Calculated properties

orthorhombic lithium indium disulfide
functional: r2SCAN meta-GGA
calculated density: 3.37 g/cm3
cohesive energy of the solid: 3.61 eV/atom
experiment: density 3.52 g/cm³ (single crystal, as-grown, yellowish)

chromic anhydride (space group No. 8)
functional: r2SCAN+rVV10
calculated density: 3.30 g/cm3
formation energy with respect to competing phases: 110 meV per atom
cohesive energy of the solid: 4.66 eV/atom
experiment: CrO3 (Ama2): density 2.74 g/cm³, cohesive energy 4.4919 eV per atom (standard enthalpy of atomisation at 298 K)